formula, system, method, remark, transition-state energy (relative to the separated reactants) [eV], activation barrier (from the adsorbed state) [eV], reaction energy (from the separated reactants to the adsorbed products) [eV], reaction energy (from the separated reactants to the separated products) [eV]
amorphous SiO2 with 4.1 OH per nm², "reaction [C4H12NSi]* + Ru(acac)2(CO)2 → [C4H12NSi]Ru(acac)2(CO)* + CO (Ru(acac)2(CO)2 = bis(acetylacetonato)dicarbonylruthenium) at a full inhibitor layer of bis(dimethylamino)dimethylsilane (bound by SiMe2(NMe2)2 + H* → SiC4H12N* + C2H7N; 2.1 per nm²), 1.45 nm² cell", r²SCAN+rVV10, not checked against measurements; one patch of a glass that a learned potential made; the slab has a lower form, 1.47, 2.27, 0.21, 0.41